Simulation summary

Formula; Space group; Theory; Formation energy from the elements [eV atom⁻¹]
BiSbTe3; No. 12; r2SCAN; -0.02